| formula | space group | theory | spectral width of the transparent region above the lowest plasmon frequency [eV] | width of the spectral range with hyperbolic behavior [eV] | chroma | CIE 1976 lightness (L*) | red–green coordinate a* | b* |
|---|---|---|---|---|---|---|---|---|
| SrSbSeF | P4/nmm | r2SCAN | 0.00 | 1.80 | 21 | 64 | 21 | 5 |
| CsRbAu | Cmcm | r2SCAN | 1.32 | 0.00 | 19 | 30 | 19 | 3 |
| In₂TeS | R3̄m | r2SCAN | 0.00 | 0.00 | 17 | 64 | -8 | -15 |
| SrBa₂O₂ | P3̄m1 | r2SCAN | 0.90 | 0.19 | 43 | 56 | 19 | 38 |
| LiBi | P4/mmm | r2SCAN | 0.00 | 1.17 | 7 | 86 | 7 | 0.00 |
| ThCl2 | P-3m1 | r2SCAN+rVV10 | 0.00 | 1.44 | 40 | 70 | 8 | 39 |
| InAuMg | F4̄3m | r2SCAN | 0.00 | 0.00 | 42 | 92 | -11 | 40 |
| AlCuLi₂ | F4̄3m | r2SCAN | 0.00 | 0.00 | 27 | 95 | -8 | 26 |
| 3R-TaS₂ | - | r2SCAN | 0.79 | 0.75 | 8 | 55 | 3 | -8 |
| In₂Au₂Li₃Na | P4̄m2 | r2SCAN | 0.00 | 0.00 | 38 | 92 | -10 | 37 |
| YBCl | Cmcm | r2SCAN+rVV10 | 0.00 | 1.64 | 12 | 61 | -7 | -10 |
| Cu₂NaS₂ | Pnnm | r2SCAN | 0.14 | 1.24 | 26 | 48 | 20 | 16 |
| Bi₄Ba₃RbO₁₂ | R3̄c | r2SCAN | 0.55 | 0.00 | 21 | 31 | -10 | -19 |
| klockmannite CuSe | P6₃/mmc | r2SCAN+rVV10 | 0.00 | 0.27 | 18 | 63 | -12 | 13 |
| In₃Li₂ | I4₁/amd | r2SCAN | 0.00 | 0.00 | 15 | 72 | -3 | -14 |
| TaCaN₂ | P6₃/mmc | r2SCAN | 0.00 | 0.44 | 12 | 54 | 7 | -9 |
| HgTaS2 | P63/mmc | r2SCAN | 0.00 | 0.48 | 2 | 58 | -1 | 2 |
| Y2C2S | C2/m | r2SCAN+rVV10 | 0.00 | 1.44 | 5 | 73 | -3 | 4 |
| RhCaLi₂ | Fm3̄m | r2SCAN | 0.00 | 0.00 | 11 | 84 | -4 | -10 |
| NaTi2CO2 | P-3m1 | r2SCAN+rVV10 | 0.07 | 1.10 | 25 | 69 | -5 | 24 |
| BiMgLi₂ | Fm3̄m | r2SCAN+rVV10 | 0.00 | 0.00 | 10 | 74 | -5 | -9 |
| Sc₂LiO₃ | I4₁/amd | r2SCAN | 3.15 | 0.00 | 71 | 72 | 5 | 71 |
| Ba8Ge | Fm-3m | r2SCAN | 0.00 | 0.00 | 8 | 76 | -5 | -6 |
| TlNaI | Cmcm | r2SCAN+rVV10 | 0.00 | 1.64 | 10 | 70 | 0.00 | 10 |
| InNaO | Cmcm | r2SCAN | 0.00 | 2.47 | 1 | 66 | 0.00 | 1 |
| PtZrCa | F4̄3m | r2SCAN | 0.00 | 0.00 | 24 | 79 | -3 | 24 |
| Ta3N4 | Amm2 | r2SCAN | 0.00 | 0.41 | 4 | 69 | -3 | -2 |
| MgIn2Te3 | I4/mmm | r2SCAN+rVV10 | 0.08 | 0.60 | 4 | 71 | -4 | -1 |
| WRbO₂F₂ | P4/mmm | r2SCAN+rVV10 | 1.82 | 1.97 | 82 | 67 | 18 | 80 |
| InCaSe | P4/nmm | r2SCAN+rVV10 | 0.00 | 1.20 | 29 | 75 | 0.00 | 29 |
| Li4Pd3Bi3 | I-4m2 | r2SCAN | 0.00 | 0.00 | 54 | 85 | 3 | 54 |
| ReO2F2 | P4/mmm | r2SCAN+rVV10 | 1.11 | 1.79 | 60 | 48 | 53 | 28 |